Q: What does LDA give for Zn incorporated on the Cd sublattice in wurtz-stannite Ag2CdSiS4 (1-in-4 replacement) (remark: doubtful: it includes the strain energy of another functional's geometry)?
A: The energy of substitution is -0.37 eV.

Q: What does r²SCAN give for a 2D slab of hafnium titanium tin sulfide (Hf2Ti2SnS10)?
A: The ionization potential is 6.65 eV.

Q: What does HSE06 give for the (001) surface of Gd2ZrO5 (Cmcm) (16.3 Å film)?
A: The ionization potential is 4.85 eV.

Q: What does HISS give for tin germanide (SnGe3) (#160)?
A: The density of states N(E) averaged over approximately E_F ± 0.4 eV is 0.033 states/eV per atom.

Task: estimate the r²SCAN result for a (1 1 0) slab of La-Ag compound La5Ag3 (#123) (thickness t = 5.3 Å).
Answer: E_vac − E_F 2.79 eV

Task: estimate the HSEsol+SOC result for Y2CBr2 (#166).
Answer: calculated band gap 1.50 eV

Task: estimate the SOGGA result for Hf2ZrCoCu2Al3 (Amm2) (remark: doubtful: it includes the strain energy of another functional's geometry).
Answer: formation enthalpy -0.48 eV atom⁻¹

Q: What does PBEsol give for a (1 1 0) slab of Mn-Ni-Al compound Mn2NiAl3 (#123) (thickness t = 3.9 Å)?
A: The maximum local spin moment is 2.872 Bohr magnetons.

Task: estimate the HISS+SOC result for a (1 0 0) slab of lithium strontium tin selenide (Li2SrSnSe4) (#121) (thickness t = 3.5 Å).
Answer: electron affinity 3.65 eV

Task: estimate the PBEsol result for titanium niobium carbide (Ti2Nb2C3) (#12).
Answer: formation enthalpy -0.79 eV atom⁻¹

Task: estimate the SevenNet-0 (machine-learned potential) result for the V-Pd compound V5Pd (#12).
Answer: formation enthalpy -0.10 eV atom⁻¹

Task: estimate the AM05 result for Al incorporated on the Sn sublattice (6-fold site) in Cu-Mn-Sn compound CuMn2Sn2 (#51) (x_Al = 25%).
Answer: density of states N(E) averaged over approximately E_F ± 0.4 eV 0.738 states/eV per atom, spin polarisation near the Fermi level -24.50 %, cell spin magnetic moment 10.2 Bohr magnetons and maximum local spin moment 2.907 Bohr magnetons